| compound | space group | system | method | result |
|---|---|---|---|---|
| IrLaSi3(100) surface | I4mm | 6.4 Å film | LDA | work function 4.39 eV |
| MgSnP2 | I-42d | (110) surface, 8.4 Å film | SevenNet-0+D3(BJ) (machine-learned potential) | surface energy 0.83 J/m² |
| gallium germanium telluride (GaGeTe) | - | neutral V_{Ga} in a sheet, 24-atom cell, from the pure elements | GGA-PBE | formation energy 1.83 eV |
| SnPbSe2 | R-3m | - | LDA | calculated gap between filled and empty levels 0.000 eV |